Relaxed structures from a DFT study of a Si vacancy near the interface of SiO2 on 4H-SiC(1-100)

They can include metastable forms and reference structures, such as a clean host or a free molecule. Learned potentials proposed many of the starting structures, and made any amorphous part.

A periodic cell (C160H8O138Si223, charge -3, net moment 1 μB), relaxed in HSE06:
529
Lattice="12.3112 10.0772 0 -12.3112 10.0772 0 -0.1149 0.7693 25.09" pbc="T T T"
Si -4.678 5.164 0.206
Si 4.538 5.272 0.169
C -4.544 7.071 0.208
C 7.774 7.07 0.211
C -7.697 7.191 0.165
C 1.498 7.184 0.248
C 4.621 7.194 0.156
H -9.267 10.028 0.192
H 3.048 10.032 0.183
Si -4.679 15.242 0.208
Si 4.534 15.356 0.189
Si 1.488 5.282 0.328
Si 1.484 15.371 0.334
C 1.497 17.259 0.255
Si -1.568 5.144 0.35
C -1.568 7.039 0.37
Si -1.557 15.221 0.375
C -1.562 17.111 0.38
Si 3.025 2.796 1.132
C -3.161 4.541 1.141
C -0.029 4.535 1.139
Si -9.247 7.763 1.149
Si -6.138 7.771 1.071
Si 3.066 7.753 1.148
Si 6.172 7.766 1.07
Si 3.034 12.86 1.137
C -3.149 14.616 1.144
C -6.224 14.654 1.056
C 6.077 14.652 1.059
Si -3.114 2.698 1.248
Si -0.003 2.658 1.169
C 3.067 4.687 1.161
Si -3.09 7.752 1.214
Si -0.027 7.75 1.198
Si 9.222 7.757 1.216
C -9.259 9.624 1.212
C -0.071 9.638 1.205
C 3.052 9.629 1.204
C -6.136 9.653 1.177
C -3.112 9.652 1.198
C 6.176 9.653 1.177
C 9.199 9.651 1.202
Si -0.01 12.723 1.176
Si -6.214 12.77 1.156
Si -3.121 12.771 1.248
Si 6.105 12.766 1.157
C -0.004 14.612 1.188
C 3.04 14.754 1.193
Si -0.026 17.839 1.202
C -0.072 19.709 1.211
C 1.536 2.073 2.026
Si -7.716 10.288 2.04
Si 4.597 10.273 2.039
C -7.755 12.18 2.01
C 1.536 12.164 2.036
C 4.556 12.177 2.013
C -1.561 2.081 2.083
Si -10.803 10.284 2.055
Si -4.64 10.267 2.109
Si -1.579 10.257 2.115
Si 1.508 10.266 2.054
Si 7.671 10.266 2.11
Si 10.733 10.27 2.117
C -4.672 12.162 2.08
C -1.561 12.155 2.084
C 7.639 12.162 2.08
Si -6.195 5.216 2.887
Si -3.113 5.206 2.937
Si 6.103 5.212 2.892
C -6.161 7.115 2.862
C -0.029 7.098 2.938
C 3.067 7.133 2.914
C 6.159 7.114 2.86
Si -3.126 15.288 2.931
C 3.058 17.213 2.929
Si 0.02 5.18 2.976
Si 3.008 5.228 2.975
C -3.103 7.106 2.957
Si -0.022 15.278 2.963
Si 3.05 15.328 2.96
C -3.094 17.184 2.96
C -0.019 17.177 2.954
C 1.52 4.584 3.713
Si 1.52 2.794 3.829
C -4.669 4.594 3.806
C -1.58 4.593 3.819
C 4.594 4.604 3.808
Si -4.641 7.732 3.821
Si -1.551 7.715 3.848
Si 1.518 7.707 3.819
Si 4.601 7.736 3.794
Si 7.668 7.732 3.821
Si -7.705 7.759 3.793
C -10.806 9.638 3.83
C -7.714 9.643 3.815
C 1.506 9.633 3.817
C 4.602 9.636 3.812
Si -7.75 12.803 3.812
Si -4.66 12.784 3.842
Si -1.563 12.776 3.847
Si 1.519 12.776 3.825
Si 4.575 12.782 3.808
Si 7.661 12.784 3.843
C -4.656 14.671 3.806
C -1.575 14.666 3.824
C 1.517 14.67 3.848
C 4.587 14.675 3.81
Si -1.556 17.815 3.848
Si 1.518 17.836 3.835
Si -1.549 2.718 3.85
C -4.639 9.622 3.857
C -1.571 9.615 3.863
C 7.675 9.622 3.858
C 10.744 9.622 3.866
Si -0.021 0.215 4.732
C -0.021 2.095 4.716
Si -0.022 10.244 4.73
Si 3.049 10.244 4.706
Si -9.264 10.292 4.707
Si -6.186 10.27 4.715
Si -3.101 10.254 4.742
Si 6.127 10.259 4.716
Si 9.211 10.264 4.742
C -9.265 12.171 4.704
C -6.195 12.158 4.694
C -3.105 12.154 4.722
C -0.024 12.152 4.714
C 3.048 12.151 4.703
C 6.115 12.155 4.695
C 9.205 12.157 4.722
Si -4.659 5.221 5.593
Si -1.537 5.205 5.626
Si 4.554 5.206 5.613
C -7.715 7.123 5.576
C -4.649 7.115 5.593
C -1.577 7.111 5.613
C 4.616 7.119 5.574
C 7.678 7.115 5.593
C 1.515 7.315 5.608
Si -4.642 15.298 5.592
Si -1.565 15.302 5.602
Si 1.509 15.304 5.621
Si 4.584 15.304 5.588
C -1.557 17.191 5.615
C 1.514 17.196 5.612
Si -3.091 2.715 6.497
Si -0.027 2.791 6.483
Si 3.038 2.792 6.467
C -3.143 4.598 6.475
Si -6.177 7.745 6.472
Si -3.099 7.733 6.487
Si -0.036 7.697 6.507
Si 3.07 7.699 6.487
Si 6.133 7.735 6.47
Si -9.252 7.753 6.481
C -9.264 9.633 6.481
C -6.178 9.626 6.483
C -3.1 9.628 6.509
C -0.037 9.624 6.505
C 3.059 9.626 6.487
C 6.138 9.629 6.486
C 9.216 9.625 6.507
Si -6.195 12.79 6.463
Si -3.101 12.782 6.494
Si -0.032 12.776 6.484
Si 3.044 12.775 6.471
Si 6.127 12.781 6.462
C -6.153 14.672 6.459
C -3.088 14.671 6.483
C -0.036 14.669 6.499
C 3.05 14.669 6.496
C 6.105 14.668 6.466
Si -3.101 17.82 6.489
Si -0.026 17.83 6.503
C -0.028 19.71 6.501
C -0.175 4.577 6.579
C 3.184 4.58 6.569
C -7.717 12.138 7.327
C 4.59 12.153 7.327
C -1.566 2.07 7.402
C 1.497 2.093 7.352
Si 1.508 10.243 7.367
Si -10.803 10.292 7.366
Si -7.721 10.269 7.351
Si -4.64 10.263 7.367
Si -1.558 10.26 7.393
Si 4.592 10.254 7.352
Si 7.676 10.264 7.368
Si 10.752 10.275 7.395
C 1.498 12.149 7.356
C -4.644 12.155 7.352
C -1.559 12.163 7.397
C 7.663 12.155 7.353
Si -0.052 5.205 8.235
Si 3.055 5.204 8.23
C -6.168 7.114 8.244
C 6.148 7.113 8.245
Si -6.198 15.29 8.226
Si 6.123 15.299 8.23
Si -3.091 5.217 8.255
C -3.101 7.117 8.269
C -0.043 7.114 8.301
C 3.069 7.114 8.282
Si -3.101 15.302 8.259
Si -0.048 15.302 8.277
Si 3.054 15.299 8.277
C -3.097 17.195 8.268
C -0.036 17.194 8.288
C 3.062 17.193 8.269
Si 1.487 2.714 9.104
C -4.659 4.594 9.098
Si -7.689 7.733 9.136
Si -4.632 7.744 9.143
Si 1.514 7.726 9.14
Si 4.618 7.721 9.137
Si 7.673 7.744 9.143
C -7.715 9.61 9.12
C -4.631 9.63 9.143
C 4.601 9.612 9.123
C 7.684 9.63 9.143
Si -7.719 12.794 9.062
Si -4.649 12.784 9.113
Si 1.487 12.768 9.117
Si 4.594 12.779 9.072
Si 7.667 12.784 9.115
C -4.649 14.671 9.097
C 1.49 14.661 9.146
Si 1.514 17.827 9.145
Si -1.559 2.724 9.173
C 1.489 4.59 9.151
C 4.622 4.598 9.201
Si -1.575 7.737 9.178
C -10.809 9.631 9.15
C -1.557 9.634 9.177
C 1.502 9.623 9.155
C 10.759 9.631 9.177
Si -1.559 12.787 9.179
C -1.58 14.68 9.21
C 4.606 14.669 9.166
Si -1.579 17.826 9.178
C -1.598 4.609 9.251
C -9.258 12.124 9.904
C 3.053 12.119 9.904
Si -9.251 10.234 9.994
Si 3.061 10.218 9.996
Si -6.183 10.266 9.981
Si -3.094 10.272 10.036
Si 6.131 10.261 9.983
Si 9.22 10.277 10.037
C -6.2 12.146 9.955
C 6.109 12.145 9.952
C -3.114 12.155 10.015
C 9.193 12.155 10.022
C -0.014 2.098 10.104
Si -0.022 10.262 10.073
C -0.013 12.171 10.102
Si -0.021 20.355 10.072
Si -4.659 5.232 10.838
Si -4.662 15.307 10.838
Si 1.482 5.229 10.894
C -7.646 7.11 10.926
C -4.632 7.133 10.934
C 1.518 7.123 10.932
C 4.67 7.113 10.935
C 7.683 7.132 10.935
Si 1.481 15.311 10.905
C 1.518 17.201 10.926
Si 4.654 5.215 10.976
Si -1.604 5.252 11.022
C -1.604 7.15 10.998
Si -1.595 15.332 11.01
Si 4.648 15.295 10.969
C -1.6 17.224 10.99
Si -9.277 12.78 11.59
Si 3.034 12.772 11.594
C 3.034 4.588 11.743
Si -6.241 12.757 11.698
Si 6.069 12.751 11.696
C 3.031 14.661 11.733
C -3.198 4.571 11.802
Si 3.109 7.688 11.764
Si -6.136 7.805 11.82
Si -0.029 7.753 11.8
Si 6.176 7.802 11.822
C -9.236 9.567 11.784
C 3.076 9.566 11.787
C -6.173 9.678 11.753
C -3.091 9.696 11.832
C 6.142 9.678 11.755
C 9.223 9.695 11.832
Si -3.103 12.761 11.779
Si 9.209 12.768 11.784
C -3.188 14.64 11.78
C 6.202 14.624 11.849
Si -0.03 17.839 11.799
Si 3.11 17.774 11.762
Si -0.013 2.754 11.905
C -0.046 4.648 11.929
Si -3.136 7.818 11.863
C -0.019 9.622 11.88
Si -0.013 12.825 11.909
C -6.093 14.627 11.866
C -0.046 14.722 11.921
Si -3.136 17.896 11.862
C -0.018 19.701 11.879
C 1.616 2.053 12.641
Si -7.72 10.283 12.633
Si 4.593 10.278 12.633
C 1.614 12.126 12.641
C -7.795 12.172 12.579
C -4.706 12.199 12.629
C 4.514 12.169 12.578
C 7.601 12.2 12.63
C -1.575 2.088 12.706
Si -10.74 10.227 12.67
Si 1.57 10.22 12.672
Si -4.664 10.334 12.655
Si 7.651 10.334 12.656
C -1.575 12.163 12.703
Si -1.549 10.291 12.776
Si 10.764 10.296 12.777
O -3.6 15.011 13.141
O -3.635 4.939 13.156
O 3.276 6.925 13.227
O 3.274 16.999 13.219
O -0.073 7.101 13.309
O -0.075 17.176 13.303
Si 2.982 5.334 13.434
Si 2.981 15.409 13.429
O -5.93 7.507 13.455
O 6.389 7.509 13.459
O -3.342 7.571 13.501
Si -5.144 14.517 13.508
Si 7.138 14.516 13.506
O -3.335 17.646 13.5
Si 0.085 5.504 13.601
Si 0.081 15.582 13.599
H -1.639 2.478 13.73
H -1.643 12.553 13.726
O 2.12 2.521 13.928
O 2.12 12.599 13.925
O -4.982 12.907 13.874
O 7.299 12.906 13.871
H -7.681 9.833 14.041
H 4.633 9.838 14.044
Si -8.553 12.86 14.101
Si 3.759 12.857 14.102
O 1.562 5.25 14.193
O -10.582 9.725 14.21
O -4.704 9.732 14.176
O 1.727 9.728 14.215
O 7.615 9.732 14.178
O 1.56 15.324 14.182
O 3.993 4.406 14.322
Si -4.657 8.106 14.316
Si 7.662 8.106 14.318
O 3.988 14.481 14.315
O -1.492 9.844 14.362
O 10.824 9.84 14.361
O -5.701 5.11 14.847
O -0.915 5.098 14.811
O -0.915 15.173 14.807
O -5.659 15.191 14.853
O -8.124 12.171 15.477
O 4.189 12.174 15.479
Si 1.767 19.091 15.648
O 2.789 7.753 15.745
Si 1.762 9.013 15.652
O 2.796 17.832 15.74
O -4.657 7.836 15.916
O 7.667 7.836 15.918
Si -1.127 9.426 15.883
Si -1.119 19.505 15.882
O 0.237 8.545 15.963
O 0.244 18.62 15.96
Si -0.967 4.691 16.367
O 5.078 6.42 16.448
Si -0.972 14.766 16.366
Si -6.204 15.245 16.363
Si 6.102 15.242 16.368
O -1.286 3.106 16.461
O -7.234 6.419 16.466
O -1.288 13.181 16.455
O -2.353 8.689 16.604
O -2.341 18.767 16.609
O -10.019 10.107 16.738
O 2.288 10.105 16.744
Si -8.323 7.539 16.826
Si 3.99 7.536 16.822
O -0.806 10.705 16.801
O 11.517 10.707 16.797
Si -8.114 12.926 16.902
Si 4.193 12.925 16.908
O -6.828 13.874 16.952
O 5.477 13.876 16.966
O 2.956 3.861 17.109
O 0.452 4.933 17.149
O -2.178 5.453 17.1
O -7.682 9.033 17.089
O 4.63 9.034 17.079
O 2.95 13.937 17.107
O -2.187 15.526 17.091
O -4.883 5.269 17.235
Si -3.807 8.361 17.226
Si 8.516 8.362 17.228
O 0.445 15.009 17.15
O -4.896 15.358 17.259
Si -0.611 2.044 17.473
Si -0.617 12.12 17.471
O 0.937 2.431 17.72
Si -8.715 10.161 17.705
Si 3.597 10.156 17.706
O 0.932 12.506 17.718
Si 1.534 3.932 17.848
Si 1.529 14.007 17.847
O -8.122 11.655 17.917
O 4.184 11.654 17.918
Si -3.518 5.536 17.999
O -4.531 9.643 17.965
O 7.791 9.645 17.964
Si -3.519 15.615 18.003
O 3.267 7.119 18.214
O 3.251 17.201 18.213
O -3.645 7.145 18.322
O -3.631 17.225 18.327
O -1.273 2.149 18.933
O -1.277 12.235 18.932
O -3.447 4.371 19.141
O -3.439 14.447 19.142
O -9.12 9.614 19.177
O 3.205 9.608 19.179
O 1.81 4.338 19.382
O 1.807 14.41 19.383
Si -8.979 8.038 19.549
Si -4.299 10.208 19.504
Si 8.016 10.21 19.503
Si 3.341 8.031 19.553
O -2.729 9.801 19.636
O 9.585 9.801 19.643
O -4.431 11.871 19.783
O 7.882 11.872 19.781
O -7.501 7.792 20.136
O 4.817 7.782 20.145
Si -3.767 13.34 20.315
Si 8.544 13.341 20.315
O -0.616 8.184 20.361
O -0.609 18.266 20.366
Si -1.035 2.185 20.535
O 2.079 7.64 20.451
O -5.309 9.32 20.466
O 7.005 9.323 20.462
Si -1.039 12.258 20.534
O 2.081 17.716 20.457
Si -1.645 9.39 20.762
Si -1.641 19.472 20.767
Si 1.213 4.359 20.887
Si 1.205 14.433 20.884
O 0.188 3.113 21.012
O -0.787 10.742 21.045
O 0.184 13.187 21.016
O 0.402 15.839 21.05
O -2.416 2.815 21.085
O 0.405 5.764 21.052
Si 0.619 7.371 21.08
Si -6.218 8.077 21.072
Si 6.102 8.08 21.076
O 11.525 10.746 21.053
O -2.417 12.889 21.089
Si 0.619 17.446 21.081
O -5.411 6.678 21.243
O 6.926 6.691 21.252
O -4.538 14.278 21.426
O 7.768 14.275 21.427
O 2.441 4.157 21.947
O -2.64 8.989 21.956
O 9.683 8.98 21.963
O 2.428 14.236 21.957
Si -4.527 5.662 22.168
Si -4.514 15.739 22.174
O -3.095 6.454 22.317
O -3.073 16.517 22.338
O -6.847 8.358 22.521
O 5.479 8.373 22.523
O 0.636 7.926 22.576
O 0.643 17.981 22.585
Si -2.946 7.898 23.08
O -9.375 8.988 23.141
O 2.94 8.99 23.132
Si -2.933 17.969 23.087
Si 2.761 4.526 23.504
Si 2.74 14.594 23.512
Si -7.837 8.94 23.638
Si 4.476 8.942 23.637
O 4.125 5.425 23.728
O -4.992 5.478 23.718
Si 1.414 8.802 23.675
O -11.558 10.299 23.699
O 0.766 10.312 23.699
O -4.978 15.552 23.721
Si 1.409 18.877 23.675
O -7.326 10.495 23.753
O 4.978 10.504 23.752
O 4.089 15.504 23.762
O 1.482 5.449 23.894
O -4.321 8.229 23.916
O 8.006 8.23 23.921
O 10.489 10.938 23.915
O -4.654 10.977 23.882
O -1.814 10.955 23.911
O 7.652 10.975 23.884
O 1.456 15.505 23.92
H -1.711 5.54 24.015
O -1.675 8.126 24.054
H -1.621 15.579 24.052
O -1.658 18.182 24.062
Si -0.333 1.037 24.594
O 2.87 3.272 24.561
Si -0.327 11.116 24.591
Si -6.128 11.196 24.583
Si 6.179 11.195 24.583
Si -3.235 11.285 24.632
Si 9.072 11.284 24.634
O 2.86 13.346 24.574
O -0.103 2.648 24.774
O -0.091 12.735 24.782
O -6.336 12.802 24.763
O 5.965 12.803 24.764
O -3.224 12.906 24.834
O 9.078 12.903 24.834
